formula	symmetry	theory	longitudinal wave velocity of the polycrystalline aggregate [km/s]	transverse elastic wave velocity in the polycrystal [km/s]	θ<sub>D</sub> from the mean sound velocity [K]
HfZrZnIn	I4/mmm, tetragonal	PBEsol	4.300	2.313	286.8